First-principles data

- 4H-SiC, Sc_Si-O_i, 4H polytype, charge 0, spin 1/2, on the quasi-cubic site of Si, about Cs symmetry, nucleus: C with 3 Si at 1.82 to 1.84 Å and 1 Sc at 2.11 Å, 3.18 Å from the atom with the most spin: HSE06 ¹³C hyperfine A-tensor eigenvalue closest to zero 1.52 MHz, ¹³C hyperfine tensor eigenvalue with the second-largest absolute value 1.69 MHz, principal ¹³C hyperfine coupling constant of largest magnitude 12.0 MHz, part of the ¹³C hyperfine constant a_iso due to core-electron spin polarization -3.01 MHz